DFT results

[r2SCAN-L] InCoF6 [R-3], neutral In-on-Co antisite, supercell size: 32 atoms (remark: doubtful: the cells may differ in a second way, such as a distortion that only some of them made, so their differences needn't come from the stated change): average DOS within approximately ±0.4 eV of the Fermi level = 0.158 states/eV per atom
[vdW-DF3-opt2] Ti2MoWGe4Si4 [C222]: average DOS within approximately ±0.4 eV of the Fermi level = 0.400 states/eV per atom
[BEEF-vdW] La2Ir3PtSn4 [P-4m2], neutral La vacancy, 30-atom cell: average DOS within approximately ±0.4 eV of the Fermi level = 0.685 states/eV per atom
[rVV10] ZrReSe4 [P-1], neutral Se interstitial, supercell size: 36 atoms: average DOS within approximately ±0.4 eV of the Fermi level = 0.447 states/eV per atom